{"formula": "Cs3Fe2Cl9", "sg": "P63/mmc, no. 194", "xc": "r2SCAN+U+rVV10", "electrons per atom (filled shells, Cs 5p)": 6.0, "band centre from the valence band top (filled shells, Cs 5p) [eV]": -5.82, "electrons per atom (filled shells, Fe 3d)": 5.8, "band centre from the valence band top (filled shells, Fe 3d) [eV]": -5.56, "electrons per atom (filled shells, Cl 3p)": 5.6, "band centre from the valence band top (filled shells, Cl 3p) [eV]": -1.38}
{"formula": "YNi3Be2", "sg": "P6/mmm, no. 191", "xc": "r²SCAN", "field gradient Vzz (Y) [×10²¹ V/m²]": 6.73, "field gradient's asymmetry (Y)": 0.00, "field gradient Vzz (Ni) [×10²¹ V/m²]": -3.72, "field gradient's asymmetry (Ni)": 0.54, "quadrupole coupling size (Ni) [MHz]": 14.6, "highest NQR line (Ni) [MHz]": 7.64}
{"formula": "Na5ICl4", "sg": "I4/m, no. 87", "xc": "r2SCAN+rVV10", "volume [Å³ per atom]": 24}
{"formula": "Sr4Ta2O9", "sg": "P63/m, no. 176", "xc": "r²SCAN", "field gradient Vzz (Ta) [×10²¹ V/m²]": 21.3, "field gradient's asymmetry (Ta)": 0.00, "quadrupole coupling size (Ta) [MHz]": 1635, "highest NQR line (Ta) [MHz]": 350}